Simulation summary

crystal  space group  theory  result  lab value
Rb4Sr(O2)3  #174  r²SCAN  ρ 3.73 g cm⁻³; ΔE vs. competing phases 151 meV/atom; cohesive energy E_c 3.24 eV atom⁻¹  -
Sr2FeMoO6  #123  r²SCAN  ρ 5.70 g cm⁻³; cohesive energy E_c 5.65 eV atom⁻¹; DOS(E_F) 0.246 per eV per atom  Sr2FeMoO6 (double perovskite, P4/mmm): density 5714 kg/m³
AsCl5  #160  r2SCAN+D3  ρ 2.31 g cm⁻³  -
SmIrSi3  #107  r²SCAN  ρ 8.14 g cm⁻³; ΔE vs. competing phases -25 meV/atom; DOS(E_F) 0.27 per eV per atom  -
BaHAt  #129  r2SCAN+rVV10  ρ 6.43 g cm⁻³; ΔE vs. competing phases -50 meV/atom  -
K2MnPdF6  #123  r2SCAN+U  ρ 3.89 g cm⁻³; ΔE vs. competing phases 57 meV/atom  -
SbTeBr  #156  r2SCAN+rVV10  ρ 5.50 g cm⁻³; ΔE vs. competing phases -26 meV/atom; cohesive energy E_c 2.65 eV atom⁻¹  -
U2O2Te  #139  r²SCAN  ρ 10.30 g cm⁻³  -
CsRbSr2Br6  #71  r²SCAN  ρ 3.59 g cm⁻³; ΔE vs. competing phases 14 meV/atom; cohesive energy E_c 3.57 eV atom⁻¹  -
Hf7Ge3O20  #15  r²SCAN  ρ 9.25 g cm⁻³; ΔE vs. competing phases 18 meV/atom; cohesive energy E_c 6.97 eV atom⁻¹  -
ordered Mg0.5Cd0.5S  #26  r2SCAN+rVV10  ρ 3.51 g cm⁻³; ΔE vs. competing phases 26 meV/atom; cohesive energy E_c 3.54 eV atom⁻¹  -
Th3Zr2Pt5Sn5  #160  r²SCAN  ρ 11.12 g cm⁻³; ΔE vs. competing phases 28 meV/atom; cohesive energy E_c 6.07 eV atom⁻¹  -